lithium orthoantimonate (space group I4/mmm), on the lattice of Li3UO4
functional: r2SCAN
calculated smallest direct gap: 2.307 eV